Computed values

At the r²SCAN level, Hf3CuAu2Zn3 (space group #189) shows an atomic volume of 17.1 Å³/atom.

At the r²SCAN+rVV10 level, La2Se3 (space group #164) shows an atomic volume of 29.9 Å³/atom.

At the r²SCAN level, Sr2MgAu3Ga4 (space group P-4m2) shows an atomic volume of 21.7 Å³/atom.

According to r²SCAN+U, KCrH2F6 (space group #15) has an atomic volume of 13.0 Å³/atom.